DFT results

formula & symmetry & system & functional & remark & result \\
\hline
FePt6Pd & Pmm2 & on the lattice of FeCo6Pd & optB88-vdW & - & total magnetic moment per atom 0.46 μ_B/atom \\
PdPt4 & C2/m & pressurized to 12 GPa & r²SCAN & - & V/N 14.6 Å3/atom \\
Li4OBr2 & I4/mmm & +1% (110) biaxial strain & r²SCAN & - & V/N 15.1 Å3/atom \\
HfTiS2Se2 & P-3m1 & +0.5% biaxial strain in the (0001) plane & r²SCAN+D3(BJ) & - & V/N 22.1 Å3/atom \\
Ni2AgSn6 & C2/m & -0.75% (001) biaxial strain & PET-MAD-S 1.6 (machine-learned potential) & - & V/N 21.4 Å3/atom \\
Fe3Se3S & R-3m & - & GGA-PBEsol & doubtful & aggregate shear-wave velocity VS 1.912 km/s; Debye temperature from elastic constants 252.7 K \\
Sr7In3O2 & Cmmm & - & r²SCAN & - & longest In–neighbour distance in the first coordination sphere 3.806 Å \\
Fe2AlS2 & I4/mmm & with the lattice vectors of Fe2TlS2 & GGA-PBEsol & - & electronic DOS in a window of about ±0.2 eV centered on the Fermi energy 0.314 states/eV per atom \\
CuSiO3 & Pmma & - & LDA & not the ground state & total magnetic moment per atom 0.20 μ_B/atom \\
Hf6Co4Si3Ge3 & Amm2 & - & SevenNet-0 (machine-learned potential) & - & V/N 15.7 Å3/atom \\
inverse spinel Mg2TiO4 & Imma & -3% (010) biaxial strain & GGA-PBEsol & - & longest Mg–neighbour distance in the first coordination sphere 2.056 Å; εzz (z normal to the (010) plane) 2.007 % \\
Mg2Cd2TeSe3 & Pm & - & r²SCAN & - & V/N 29.1 Å3/atom \\
La12AlSn3 & P4/mmm & - & HSE06 & - & calculated band-gap energy 0.00 eV \\
Cs2LiRuC6N6 & Fm-3m & - & SCAN+rVV10 & - & total magnetic moment per atom 0.06 μ_B/atom \\
RuSe4 & C2/m & -1.5% biaxial strain in the (001) plane & OFR2 & - & electronic DOS in a window of about ±0.2 eV centered on the Fermi energy 0.310 states/eV per atom \\
Co3FeNi4 & Cm & - & HSE06 & - & electronic DOS in a window of about ±0.2 eV centered on the Fermi energy 0.310 states/eV per atom; DOS spin polarization near EF -36.65 %; highest spin moment of any atom 3.223 Bohr magnetons \\
AuZn5 & Amm2 & - & PET-MAD-S 1.6 (machine-learned potential) & - & minimum optical phonon frequency ω_min at the Γ point (imaginary modes negative) 52.05 1/cm \\
K3NaNb4O12 & Im-3m & -2.4% (111) biaxial strain & M11 & - & calculated direct band gap 8.348 eV \\
LiLa2AuO2Te2 & P-4m2 & - & GW (G₀W₀@HSE06) & - & calculated direct band gap 2.630 eV \\
LuGeNO2 & Imma & - & HSE06 & - & calculated band-gap energy 2.90 eV \\
CuZrP2 & P4/nmm & pressurized to 3 GPa & mBEEF & - & electronic DOS in a window of about ±0.2 eV centered on the Fermi energy 0.303 states/eV per atom \\
PrScOS2 & P4/nmm & - & MACE-MPA-0 (machine-learned potential) & - & E_f -2.44 eV per atom \\
Cs4K2SbP & P-6m2 & +2% uniaxial strain along [0001] & HSE06 & - & calculated band-gap energy 0.68 eV \\
Ti3HfC4 & Cmmm & - & TM & - & V/N 10.7 Å3/atom \\